DFT results

intermetallic LaAuAl (space group Imm2) / HSE06 / DOS within ~0.2 eV of EF: 0.442 states/eV per atom
Nb2CN (space group Cmc21), (110) surface, 8.2 Å film / HSE12s / DOS within ~0.2 eV of EF: 0.320 states/eV per atom
CoZrBC (space group P4/nmm), (100) surface, 6.7 Å film / HSE06 / DOS within ~0.2 eV of EF: 0.311 states/eV per atom
IrPd2Te6 (space group P-31m) / HSE06 / DOS within ~0.2 eV of EF: 0.271 states/eV per atom
cobalt monosilicide (CoSi) (space group P2_1/c), (100) surface, 7.6 Å film / PBEsol / DOS within ~0.2 eV of EF: 0.500 states/eV per atom
intermetallic Cu2Al (space group P-3m1), (10-10) surface, 7.1 Å film / r²SCAN (remark: doubtful: the cells may differ in a second way, such as a distortion that only some of them made, so their differences needn't come from the stated change) / DOS within ~0.2 eV of EF: 0.277 states/eV per atom
Sc5Ni4Zn (space group P4/mmm), (101) surface, 12.4 Å film / PBEsol (remark: doubtful) / DOS within ~0.2 eV of EF: 0.782 states/eV per atom
intermetallic NbNi3 (space group P6_3/mmc) / MS-PBEl / DOS within ~0.2 eV of EF: 0.544 states/eV per atom
Ti3B3N (space group Cmcm), (001) surface, 6.0 Å film / r2SCAN+D3(BJ)-ATM / DOS within ~0.2 eV of EF: 0.433 states/eV per atom
intermetallic Ba2Pt2In (space group C2/c), (100) surface, 10.1 Å film / r²SCAN / DOS within ~0.2 eV of EF: 0.532 states/eV per atom
intermetallic Mn2FeAl3 (space group P4/mmm) / vdW-DF / DOS within ~0.2 eV of EF: 0.673 states/eV per atom / spin polarization near EF: -45.64 % / maximum local spin moment: 1.975 Bohr magnetons
intermetallic RhGa4 (space group P-42_1c), (001) surface, 9.7 Å film / r²SCAN (remark: doubtful) / DOS within ~0.2 eV of EF: 0.248 states/eV per atom
intermetallic TaCo (space group P6_3/mmc), (10-10) surface, 4.3 Å film / mBEEF / DOS within ~0.2 eV of EF: 0.996 states/eV per atom / spin polarization near EF: -32.24 % / maximum local spin moment: 1.690 Bohr magnetons
intermetallic MgIrRhAl (space group F-43m) / r2SCAN+SOC / DOS within ~0.2 eV of EF: 0.255 states/eV per atom / mean carrier speed at the Fermi energy: 9.315 10⁵ m/s
intermetallic Pd3Au3Cu2 (space group Immm), (100) surface, 5.9 Å film / vdW-DF3-opt2 / DOS within ~0.2 eV of EF: 0.636 states/eV per atom
intermetallic Np2Ni2In (space group P4/mbm), (100) surface, 7.0 Å film / PBEsol (remark: not the ground state) / DOS within ~0.2 eV of EF: 3.017 states/eV per atom / spin polarization near EF: 77.76 %
ordered Mg2IrGe0.5Si0.5 (space group P-6m2), (11-20) surface, 6.3 Å film / PBEsol (remark: doubtful) / DOS within ~0.2 eV of EF: 0.503 states/eV per atom
Zr5Ru (space group C2/m) / HSE06 / DOS within ~0.2 eV of EF: 0.920 states/eV per atom
intermetallic RuCo4Al5, (101)-oriented slab, about 11 Å thick ({510} on the underlying cubic axes) / BEEF-vdW / DOS within ~0.2 eV of EF: 0.553 states/eV per atom / spin polarization near EF: -7.28 % / maximum local spin moment: 1.465 Bohr magnetons
intermetallic MgNi2In (space group P6_3/mmc), (10-10) surface, 11.1 Å film / optB86b-vdW / DOS within ~0.2 eV of EF: 0.702 states/eV per atom
intermetallic Rh2Ni3, (0001)-oriented slab, about 10 Å thick ({111} on the underlying cubic axes) / HSE06 / DOS within ~0.2 eV of EF: 0.428 states/eV per atom / spin polarization near EF: -28.89 % / maximum local spin moment: 1.232 Bohr magnetons
vanadium(III) chloride (VCl3) (space group C2/m), 2D slab, 2 layers / LDA / DOS within ~0.2 eV of EF: 0.995 states/eV per atom / spin polarization near EF: 100 % / maximum local spin moment: 1.795 Bohr magnetons
magnesium gold bismuth telluride (MgAuBiTe3) (space group P2_1/m), (100) surface, 8.4 Å film / HSE12s (remark: doubtful: the smearing may have much effect on the result) / DOS within ~0.2 eV of EF: 0.111 states/eV per atom
intermetallic LaAg2Zn2 (space group I4/mmm) / v2-sregTM / DOS within ~0.2 eV of EF: 0.754 states/eV per atom